DFT results

* cubic Sc$_6$Si$_2$C in Fm$\bar{3}$m: r2SCAN formation energy from the elements -0.60 eV/atom
* TiSnPtS6 in R3: SevenNet-0+D3(BJ) (machine-learned potential) (remark: doubtful: it relaxed to a cell whose proportions differ from the given one's by over 8%) formation energy from the elements -0.78 eV/atom
* MgZn4O5 in Immm: r2SCAN formation energy from the elements -1.82 eV/atom
* tetragonal YTi$_2$Ir$_2$ in I4/mmm: PBEsol formation energy from the elements -0.78 eV/atom
* orthorhombic Sc$_2$Se$_2$Te in Immm: PBEsol formation energy from the elements -1.53 eV/atom
* tetragonal Zr$_5$TiPd$_{10}$ in I4mm: r2SCAN formation energy from the elements -0.75 eV/atom
* monoclinic NbCrS$_5$ in P2$_1$/m, 2D sheet, 1 layer: HSE06 (remark: doubtful: it includes the strain energy of another functional's geometry) formation energy from the elements -0.86 eV/atom
* monoclinic MnNiS$_4$ in C2/m, 2D sheet, 1 layer: MS-PBEl (remark: doubtful: it includes the strain energy of another functional's geometry) formation energy from the elements -0.40 eV/atom
* tetragonal V$_8$MoW$_3$Ni$_4$ in I4/mmm: HSE06 formation energy from the elements 0.02 eV/atom
* cubic KTlLiRhF$_6$ in F$\bar{4}$3m: r2SCAN formation energy from the elements -2.45 eV/atom
* monoclinic Y$_2$FeC$_2$ in C2/m: PET-OMat-S (machine-learned potential) formation energy from the elements -0.35 eV/atom
* tetragonal Ta$_5$Se$_4$ in I4/m: SCAN+rVV10 (remark: doubtful: it includes the strain energy of another functional's geometry) formation energy from the elements -0.49 eV/atom
* orthorhombic Ba$_4$HfZrO$_8$ in Cmmm: PBEsol formation energy from the elements -3.18 eV/atom
* Cd2Hg2STe3 in Cm: HSE06 formation energy from the elements -0.42 eV/atom
* Mg3CdB8 in P6/mmm: RPA@r2SCAN formation energy from the elements -0.01 eV/atom
* Ti2Pd3Au4 in C2/m: r2SCAN+rVV10+SOC (remark: doubtful: it includes the strain energy of another functional's geometry) formation energy from the elements -0.50 eV/atom
* HfNAt in Pmmn: PET-MAD-S 1.6+D3(BJ) (machine-learned potential) formation energy from the elements -1.64 eV/atom
* rhombohedral Ba$_6$Os$_2$N$_6$O in R$\bar{3}$: HSE06 formation energy from the elements -0.78 eV/atom
* Sr6Cu5AgZn6 in P-6: WC (remark: doubtful: it includes the strain energy of another functional's geometry) formation energy from the elements -0.05 eV/atom
* tetragonal Sn$_3$HgMg$_4$S$_6$Te$_2$ in I4mm: PBEsol formation energy from the elements -0.74 eV/atom
* monoclinic CeCoC$_2$ in Cc: PBEsol formation energy from the elements -0.35 eV/atom
* hexagonal SrPdSb in P6$_3$/mmc: LDA (remark: doubtful: it includes the strain energy of another functional's geometry) formation energy from the elements -0.89 eV/atom
* orthorhombic RhAsS in Pca2$_1$: PET-OMat-S+D3(BJ) (machine-learned potential) formation energy from the elements -0.73 eV/atom
* orthorhombic Ti$_3$Ir$_2$NiGaSi$_2$ in Amm2: r2SCAN+rVV10 formation energy from the elements -0.82 eV/atom
* Hf3Ti3Ge2Si in P-62m: optB88-vdW (remark: doubtful: it includes the strain energy of another functional's geometry) formation energy from the elements -0.68 eV/atom
* hexagonal Ti$_4$GeC$_2$Bi in P$\bar{6}$m2: vdW-DF2 (remark: doubtful: it includes the strain energy of another functional's geometry) formation energy from the elements -0.52 eV/atom
* monoclinic CaBiSe$_2$Br in C2/m: r2SCAN formation energy from the elements -1.38 eV/atom
* monoclinic InAl$_3$As$_2$Sb$_2$ in Cm: HSE06 formation energy from the elements -0.37 eV/atom
* cubic Cs$_2$CdNiF$_6$ in Fm$\bar{3}$m: HSE06 (remark: not the ground state) formation energy from the elements -2.59 eV/atom
* monoclinic Y$_6$C$_2$PS$_3$ in C2/m: MACE-MPA-0 (machine-learned potential) formation energy from the elements -1.52 eV/atom
* hexagonal LaAg$_2$Sn in P6$_3$/mmc: optB88-vdW (remark: doubtful: it includes the strain energy of another functional's geometry) formation energy from the elements -0.36 eV/atom
* cubic Pb$_3$SnO in Pm$\bar{3}$m: SevenNet-l3i5 (machine-learned potential) formation energy from the elements -0.26 eV/atom